Within harmonic transition-state theory on optB88-vdW//rev-vdW-DF2, the reaction Ru(C6H6)(chd)* → Ru(cyclo[CCHCHCHCHCH])(chd)* + H* on Ru(0001) precovered with 5.0 O per nm² (1.59 nm² cell, chd: 1,3-cyclohexadiene) (remark: the same calculation in rev-vdW-DF2 missed its lab check on clean surfaces' barriers; any barrier to entering the layer is left out; may be too fast, as any rise to the separated fragments isn't counted) is found to have a common logarithm of the reaction probability per surface collision from the gas phase at 300 °C, layer blocking not included of 0.0.

Within harmonic transition-state theory on r²SCAN+rVV10//rev-vdW-DF2, the reaction Mo(CH2CHCH2)Cp(CO)2* → Mo(CH2CHCH)Cp(CO)2* + H* on Mo(110) precovered with 2.9 CH2CHCH2 per nm² (slab cell with a surface area of 1.75 nm²) (remark: the same calculation in rev-vdW-DF2 missed its lab check on clean surfaces' barriers; the layer rearranges into a higher form than its reference, and a lower one may exist; the search may have missed a lower arrangement of the layer; only an estimate, as no saddle converged; may be too fast, as any rise to the separated fragments isn't counted) is found to have a common logarithm of the reaction probability per surface collision from the gas phase at 300 °C, layer blocking not included of 0.0.

the reaction Ir(EtCp)(cod)* → Ir(cyclo[C(CHCH3)CHCHCHCH])(cod)* + H* on Ir(111) precovered with 7.4 O per nm² (1.61 nm² cell, cod: 1,5-cyclooctadiene) was studied in harmonic transition-state theory on rev-vdW-DF2 (remark: this method missed its lab check on clean surfaces' barriers; may be too fast, as any rise to the separated fragments isn't counted), where its common logarithm of the reaction probability per surface collision from the gas phase at 300 °C, layer blocking not included equals -3.8.

Within harmonic transition-state theory on RPBE//rev-vdW-DF2, the reaction Rh(cod)(Cp)* → Rh(cyclo[CH2CH2CHCHCH2CHCHCH])(Cp)* + H* on Rh(111) precovered with 7.6 O per nm² (1.57 nm² cell, cod: 1,5-cyclooctadiene) (remark: the layer rearranges into a higher form than its reference, and a lower one may exist; the search may have missed a lower arrangement of the layer; any barrier to entering the layer is left out; may be too fast, as any rise to the separated fragments isn't counted) is found to have a common logarithm of the reaction probability per surface collision from the gas phase at 300 °C, layer blocking not included of -11.9.

Si₃H₈* → SiH₃SiH₂SiH₂* + H* on Si-terminated tetragonal MoSi₂(112) with 16.9 preadsorbed Si atoms/nm² (slab cell with a surface area of 1.24 nm²) was studied in harmonic transition-state theory on rev-vdW-DF2 (remark: this method missed its lab check on clean surfaces' barriers; the layer has a lower arrangement that the search missed; the surface itself rearranges; counts from the reactant's rearranged layer), where its log10 of the reactive uptake coefficient per gas-surface collision at T = 300 °C equals -3.8.